Simulation summary

monoclinic ordered Ga0.125Al0.875N in Cm, point defect C_Ga, ordered structure, atoms exchanged with the bulk elements by rev-vdW-DF2 with HSE06 band edges (remark: not checked against measurements) => defect formation energy with EF halfway between the VBM and CBM 4.29 eV, favoured charge state with the Fermi energy at the middle of the band gap 1 e
A-La2O3, point defect Rh_La, chemical potentials referenced to the elemental phases by r2SCAN with HSE06 band edges (remark: not checked against measurements) => defect formation energy with EF halfway between the VBM and CBM 8.22 eV, favoured charge state with the Fermi energy at the middle of the band gap -1 e
GaAs, point defect K_i, chemical potentials referenced to the elemental phases by hybrid DFT (HSE06) (remark: a lower state may be missing; not checked against measurements) => defect formation energy with EF halfway between the VBM and CBM 2.66 eV, favoured charge state with the Fermi energy at the middle of the band gap 1 e, energy of formation for net charge +1 with the electron chemical potential at the VBM 1.98 eV
diamond-cubic Ge in Fd-3m, Ga on Ge's site, with the pure elements as reservoirs by rev-vdW-DF2 with HSE06 band edges (remark: an unsure finite-size correction; not checked against measurements) => defect formation energy with EF halfway between the VBM and CBM -0.13 eV, favoured charge state with the Fermi energy at the middle of the band gap -1 e
monoclinic ZrO2 in P2_1/c, point defect Ag_Zr, chemical potentials referenced to the elemental phases by hybrid DFT (HSE06) (remark: a hybrid suits this metal reservoir poorly; not checked against measurements) => defect formation energy with EF halfway between the VBM and CBM 11.62 eV, favoured charge state with the Fermi energy at the middle of the band gap -2 e, energy of formation for net charge +1 with the electron chemical potential at the VBM 13.33 eV, energy of formation for net charge 0 with the electron chemical potential at the VBM 14.02 eV, energy of formation for net charge -1 with the electron chemical potential at the VBM 14.82 eV, energy of formation for net charge -2 with the electron chemical potential at the VBM 16.89 eV
Y3Al5O12 garnet, point defect Na_Al, Wyckoff site 16a, coordination number 6 with O ligands, mean distance 1.92 Å, each chemical potential equal to the energy per atom of the pure element by rev-vdW-DF2 with HSE06 band edges (remark: a lower state may be missing; not checked against measurements) => defect formation energy with EF halfway between the VBM and CBM 5.88 eV, favoured charge state with the Fermi energy at the middle of the band gap -2 e
InP, point defect Mn_i, chemical potentials referenced to the elemental phases by rev-vdW-DF2 with HSE06 band edges (remark: a lower state may be missing; not checked against measurements) => defect formation energy with EF halfway between the VBM and CBM 1.24 eV, favoured charge state with the Fermi energy at the middle of the band gap 2 e
CuAu-ordered Ga0.5Al0.5As in P-4m2, point defect Sb_Ga, ordered structure, atoms exchanged with the bulk elements by r2SCAN with HSE06 band edges (remark: not checked against measurements) => defect formation energy with EF halfway between the VBM and CBM 2.47 eV, favoured charge state with the Fermi energy at the middle of the band gap 1 e
luzonite Ga0.75Al0.25As, point defect Zn_Al, ordered structure, atoms exchanged with the bulk elements by r2SCAN with HSE06 band edges (remark: not checked against measurements) => defect formation energy with EF halfway between the VBM and CBM 0.64 eV, favoured charge state with the Fermi energy at the middle of the band gap -1 e
α-GeSe in Pnma, S on Se's site, with the pure elements as reservoirs by r2SCAN+rVV10 with HSE06 band edges (remark: not checked against measurements) => defect formation energy with EF halfway between the VBM and CBM -0.10 eV, favoured charge state with the Fermi energy at the middle of the band gap 0.00 e
zinc blende Ge0.5Si0.5 in F-43m, point defect Sr_Si, chemical potentials referenced to the elemental phases by hybrid DFT (HSE06) (remark: not converged with the cell's size; not checked against measurements) => defect formation energy with EF halfway between the VBM and CBM 2.83 eV, favoured charge state with the Fermi energy at the middle of the band gap 0.00 e, energy of formation for net charge +1 with the electron chemical potential at the VBM 2.59 eV, energy of formation for net charge 0 with the electron chemical potential at the VBM 2.83 eV, energy of formation for net charge -1 with the electron chemical potential at the VBM 3.46 eV, energy of formation for net charge -2 with the electron chemical potential at the VBM 4.27 eV
orthorhombic GeAsSe in Pnna, point defect Fe_i, chemical potentials referenced to the elemental phases by rev-vdW-DF2 with HSE06 band edges (remark: a lower state may be missing; not checked against measurements) => defect formation energy with EF halfway between the VBM and CBM 1.37 eV, favoured charge state with the Fermi energy at the middle of the band gap 1 e
rutile SnO2 in P4_2/mnm, point defect W_Sn, chemical potentials referenced to the elemental phases by r2SCAN with HSE06 band edges (remark: not checked against measurements) => defect formation energy with EF halfway between the VBM and CBM -2.87 eV, favoured charge state with the Fermi energy at the middle of the band gap 2 e
AlAs, point defect B_As, chemical potentials referenced to the elemental phases by r2SCAN with HSE06 band edges (remark: not checked against measurements) => defect formation energy with EF halfway between the VBM and CBM 3.39 eV, favoured charge state with the Fermi energy at the middle of the band gap -2 e
beta-Si3N4 in P63/m, Hf on Si's site, with the pure elements as reservoirs by hybrid DFT (HSE06) (remark: a hybrid suits this metal reservoir poorly; not checked against measurements) => defect formation energy with EF halfway between the VBM and CBM 0.57 eV, favoured charge state with the Fermi energy at the middle of the band gap 0.00 e, energy of formation for net charge 0 with the electron chemical potential at the VBM 0.57 eV, energy of formation for net charge -1 with the electron chemical potential at the VBM 5.30 eV, energy of formation for net charge -2 with the electron chemical potential at the VBM 10.31 eV, energy of formation for net charge -4 with the electron chemical potential at the VBM 21.36 eV
B-Ta2O5, point defect In_Ta, chemical potentials referenced to the elemental phases by rev-vdW-DF2 with HSE06 band edges (remark: not checked against measurements) => defect formation energy with EF halfway between the VBM and CBM 6.28 eV, favoured charge state with the Fermi energy at the middle of the band gap -2 e